Calculated properties

alpha-alumina (R-3c), substitutional Zr impurity at the Al site, charge -1, spin 1, about C3 symmetry, nucleus: Al with 6 O at 1.84 to 1.97 Å, 4.76 Å from the atom with the most spin, mean of 3 alike by HSE06 (remark: the isotropic part lacks core polarization) -> isotropic component of the aluminum-27 hyperfine interaction 2.81 MHz, axial part b of the aluminum-27 hyperfine interaction (A∥ = A_iso + 2b) 0.25 MHz